Compound  Space group  Case  Functional  Formation energy [eV/atom]  observed
AlFeLa2O6  R-3, rhombohedral  -  hybrid DFT (HSE06)  -3.07  -
AlB3C3N2  Aem2, orthorhombic  -  DFT (r2SCAN)  -0.40  -
Cu2Ni3Y  P6/mmm, hexagonal  -  DFT (r2SCAN)  -0.25  -
Zr3NiP2  Pnma  -  DFT (r2SCAN)  -1.24  -
C2N4Na5  C2/m, monoclinic  -  r2SCAN+rVV10  -0.52  -
HfGa2-type Al2Ti  -  -  OFR2  -0.45  -
CaSnTe2  R-3m, rhombohedral  -  DFT (r2SCAN)  -1.04  -
C15NSi16  Pm, monoclinic  -  r2SCANh  -0.30  -
monoclinic molybdenum dioxide  -  -  r2SCAN+rVV10  -2.16  formation enthalpy -587.85 kJ/mol (298 K)
Ba2NiO5Zn  P-62m, hexagonal  -  r2SCAN+U  -2.01  -
AlLu3O6  R-3, rhombohedral  -  DFT (r2SCAN)  -3.71  -
Ba6Ni2O18SrW3  P-3m1, trigonal  -  DFT (r2SCAN)  -2.73  -
Ba3Ti2O7  I4/mmm  -  r2SCAN+U  -3.35  -
Ir5Mn3  Cmmm, orthorhombic  -  DFT (r2SCAN)  -0.33  -
calcium lanthanum sulfide  I-42d, tetragonal  -  DFT (r2SCAN)  -2.49  -
AgAu2Se4Ta  P-42m, tetragonal  -  r2SCAN+rVV10  -0.34  -
GeSi3Zr2  Pmma, orthorhombic  -  DFT (r2SCAN)  -0.64  -
Al3ScTi2  Cmmm, orthorhombic  -  DFT-PBEsol  -0.38  -
Sn3(SO4)2(SeO4)4  P-3  -  r2SCAN+rVV10  -1.12  -
Cr8K5S16  R-3m, rhombohedral  -  DFT (r2SCAN)  -1.08  -
Cu4ScZn  F-43m, cubic  -  DFT (r2SCAN)  -0.23  -
tin(IV) sulfate  P21/c, monoclinic  -  hybrid DFT (HSE06)  -1.36  Sn(SO4)2 (phase not stated): formation enthalpy -389.4 kcal/mol (298 K)
AgCuPt2Rb2  Pmmn, orthorhombic  -  DFT (r2SCAN)  0.16  -
GaSi7Zr4  Imm2, orthorhombic  -  DFT (r2SCAN)  -0.66  -
Ge2KLaS6Se2Sr2  P-1, triclinic  non-spin-polarized  r2SCAN+rVV10  -1.55  -
Bi2Ga2NaRh4  P4/mmm, tetragonal  -  DFT (r2SCAN)  -0.44  -
FeGa4  Im-3m, cubic  -  DFT (r2SCAN)  -0.08  -
Bi8Ga14HfO36Ru  P2, monoclinic  -  r2SCANh  -1.87  -
AsCs8LiS16Zn10  P1, triclinic  -  DFT (r2SCAN)  -1.13  -
AlHf4N2Sb2  P63/mmc, hexagonal  non-spin-polarized  r2SCAN+rVV10  -1.06  -
CsMn3O24Si8W  P2, monoclinic  -  DFT (r2SCAN)  -2.69  -
Be4Cu9Mg8  P1, triclinic  -  DFT-PBEsol  -0.05  -